{"compound": "Ru(0001) (clean surface)", "system": "reaction Ru(tmm)(CO)3 → Ru(tmm)(CO)3* (between the inhibitors; Ru(tmm)(CO)3 = tricarbonyl(trimethylenemethane)ruthenium) at a full inhibitor layer of (3-aminopropyl)triethoxysilane (bound by APTES → SiC9H22NO3* + ½ H2; 1.3 per nm²), 10 Pa gas pressure, 1.57 nm² cell", "method": "transition-state theory on optB88-vdW//r²SCAN+rVV10", "remark": "not checked against measurements; from a constrained structure, not a true saddle; the top may be a constrained point on the way into the layer; with estimated vibrations", "log10 of the net rate per site in s⁻¹, ignoring competing reactions (150 °C)": 0.1, "log10 of the net rate per site in s⁻¹, ignoring competing reactions (250 °C)": -0.3, "log10 of the net rate per site in s⁻¹, ignoring competing reactions (350 °C)": -0.4}
{"compound": "(110)-oriented Mo with a (2×1) superstructure of O in threefold hollows (one O per two surface Mo atoms)", "system": "reaction HfCl4 → HfCl3* + Cl* at a full inhibitor layer of aniline (bound by aniline → C6H6N* + ½ H2; 3.9 per nm²), less one molecule per cell,, 10 Pa gas pressure, 1.82 nm² cell", "method": "transition-state theory on r²SCAN+rVV10", "remark": "not checked against measurements; from a constrained structure, not a true saddle; the product can fall back, so it assumes a further step that takes 1 s; the top may be a constrained point on the way into the layer; with estimated vibrations", "log10 of the net rate per site in s⁻¹, ignoring competing reactions (150 °C)": -0.2, "log10 of the net rate per site in s⁻¹, ignoring competing reactions (250 °C)": -2.4, "log10 of the net rate per site in s⁻¹, ignoring competing reactions (350 °C)": -4.2}
{"compound": "a-SiO₂ (4.1 OH/nm²)", "system": "reaction O-H* + MoCl5 → O-MoCl4* + HCl at a full inhibitor layer of phenol (bound by phenol + OH* → C6H5O* + H2O; 4.1 per nm²), less one molecule per cell,, 10 Pa gas pressure, 1.45 nm² cell", "method": "transition-state theory on optB88-vdW//r²SCAN+rVV10", "remark": "not checked against measurements; one patch of a glass that a learned potential made; the slab has a lower form; with estimated vibrations", "log10 of the net rate per site in s⁻¹, ignoring competing reactions (250 °C)": -15.0, "log10 of the net rate per site in s⁻¹, ignoring competing reactions (400 °C)": -11.8, "log10 of the net rate per site in s⁻¹, ignoring competing reactions (550 °C)": -9.7}
{"compound": "Cu(111) (clean surface)", "system": "reaction [C4H9S]* + SiH3(NSi2H6) → NSi2H6* + [C4H9S]SiH3 at a full inhibitor layer of butanethiol (bound by BuSH → C4H9S* + ½ H2; 6.1 per nm²), 10 Pa gas pressure, 1.48 nm² cell", "method": "transition-state theory on rev-vdW-DF2//r²SCAN+rVV10", "remark": "not checked against measurements; a surface atom is drawn up, over an unknown barrier; from a constrained structure, not a true saddle; the final products' energy is unknown; with estimated vibrations", "log10 of the net rate per site in s⁻¹, ignoring competing reactions (150 °C)": -57.8, "log10 of the net rate per site in s⁻¹, ignoring competing reactions (250 °C)": -47.2, "log10 of the net rate per site in s⁻¹, ignoring competing reactions (350 °C)": -39.9}
{"compound": "aminated monoclinic HfO₂(001) surface with 3.8 NH₂ and 3.8 OH groups per nm² (all in bridging sites)", "system": "reaction [C6H6N]* + MoO2Cl2 → Cl* + [C6H6N]MoO2Cl at a full inhibitor layer of aniline (bound by aniline + NH2* → C6H6N* + NH3; 3.8 per nm²), less one molecule per cell,, 10 Pa gas pressure, 1.06 nm² cell", "method": "transition-state theory on HSE06-D3(BJ)//r²SCAN+rVV10", "remark": "not checked against measurements; in the adsorbed product the ligand only bridges to the surface; no saddle was found; the products lie above the transition state; the slab has a lower form; with estimated vibrations", "log10 of the net rate per site in s⁻¹, ignoring competing reactions (250 °C)": -1.6, "log10 of the net rate per site in s⁻¹, ignoring competing reactions (400 °C)": 0.8, "log10 of the net rate per site in s⁻¹, ignoring competing reactions (550 °C)": 1.6}
{"compound": "clean TiN(100) surface", "system": "reaction [C2H5S]* + Mo(CO)6 → [C2H5S]Mo(CO)5* + CO at a full inhibitor layer of ethanethiol (bound by EtSH → C2H5S* + ½ H2; 5.0 per nm²), less one molecule per cell,, 10 Pa gas pressure, 1.78 nm² cell", "method": "transition-state theory on rev-vdW-DF2//r²SCAN+rVV10", "remark": "not checked against measurements; other bonds change too; with estimated vibrations", "log10 of the net rate per site in s⁻¹, ignoring competing reactions (150 °C)": -8.3, "log10 of the net rate per site in s⁻¹, ignoring competing reactions (250 °C)": -7.1, "log10 of the net rate per site in s⁻¹, ignoring competing reactions (350 °C)": -6.3}
{"compound": "disordered RuO2 layer on Ru(0001), with 3.8 OH per nm² (a model of ruthenium's native oxide), carrying the product of O-H* + MoF6 → O-MoF5* + HF", "system": "reaction MoF5* + H2 → MoHF4* + HF, 10 Pa gas pressure, 1.57 nm² cell", "method": "transition-state theory on optB88-vdW//r²SCAN+rVV10", "remark": "not checked against measurements; its electronic state is in doubt; one patch of a glass that a learned potential made; the precursor's own reaction is doubtful; the product isn't quite the equation's", "log10 of the net rate per site in s⁻¹, ignoring competing reactions (150 °C)": -12.3, "log10 of the net rate per site in s⁻¹, ignoring competing reactions (250 °C)": -9.4, "log10 of the net rate per site in s⁻¹, ignoring competing reactions (350 °C)": -7.5, "log10 of the net rate per site in s⁻¹, ignoring competing reactions (450 °C)": -6.1}
{"compound": "4H-SiC(0001) with each outermost Si atom capped by a single OH", "system": "reaction O-H* + RuCp2 → O-Ru(C5H5)* + CpH (RuCp2 = bis(cyclopentadienyl)ruthenium), 10 Pa gas pressure, 0.98 nm² cell", "method": "transition-state theory on ωB97M-V//r²SCAN+rVV10", "remark": "r2SCAN+rVV10 missed its lab check on sticking probabilities; a lower path may exist; on the hexagonally stacked one of this polytype's two terraces", "log10 of the net rate per site in s⁻¹, ignoring competing reactions (150 °C)": -28.8, "log10 of the net rate per site in s⁻¹, ignoring competing reactions (250 °C)": -23.3, "log10 of the net rate per site in s⁻¹, ignoring competing reactions (350 °C)": -19.5, "log10 of the net rate per site in s⁻¹, ignoring competing reactions (450 °C)": -16.8}